DFT results

Crystal	Symmetry	Case	Theory	Remark	Result
InHgCl	I4/mmm	Pb substituting for In, site fraction 1/10	LDA	-	density of states N(E) averaged over approximately EF ± 0.4 eV 0.211 states/eV per atom
Cu4In2SnSb	Pm	-	LDA	-	density of states N(E) averaged over approximately EF ± 0.4 eV 0.333 states/eV per atom
SnMo₃Nb₃Ge	R3	neutral Ge antisite on the Mo site, 32-atom host supercell	HSE06	-	density of states N(E) averaged over approximately EF ± 0.4 eV 0.421 states/eV per atom
Al₅Mn₂Y	I4/mmm	neutral Y antisite on the Al site (12-fold site), 32-atom host supercell	r2SCAN	-	density of states N(E) averaged over approximately EF ± 0.4 eV 0.455 states/eV per atom; degree of spin polarisation around EF -23.56 %; highest spin magnetic moment among all atomic sites 3.431 μ_B
Nb₃TiC₂N₂	R3m	-	LDA	-	density of states N(E) averaged over approximately EF ± 0.4 eV 0.331 states/eV per atom
GaPd₂LaMg	I4̄m2	neutral Ga antisite on the La site, 25-atom host supercell	r2SCAN	-	density of states N(E) averaged over approximately EF ± 0.4 eV 0.475 states/eV per atom
VW₃S₆Se₂	Imm2	-	r2SCAN+D3(BJ)	-	density of states N(E) averaged over approximately EF ± 0.4 eV 0.295 states/eV per atom
GaIn₃Pd₄Sr₂	P4̄m2	-	SOGGA	-	density of states N(E) averaged over approximately EF ± 0.4 eV 0.498 states/eV per atom
ScHfPt6	P4/mmm	neutral Hf-on-Sc antisite, 32-atom cell	HSE06	-	density of states N(E) averaged over approximately EF ± 0.4 eV 0.308 states/eV per atom
SrCoNiP2	I-4m2	-	r2SCAN	-	density of states N(E) averaged over approximately EF ± 0.4 eV 0.527 states/eV per atom; degree of spin polarisation around EF -1.37 %; highest spin magnetic moment among all atomic sites 1.105 μ_B
Cu₃AsS₄	P4̄3m	Mg substituting for As, site fraction 1/4	HSE06	-	density of states N(E) averaged over approximately EF ± 0.4 eV 0.333 states/eV per atom
SnPd₇P₂Te₂	I4/mmm	Cl substituting for Te, site fraction 1/4	HSE06	doubtful: the average over energy may be far from the value at the Fermi level itself, and can even change the other way	density of states N(E) averaged over approximately EF ± 0.4 eV 0.291 states/eV per atom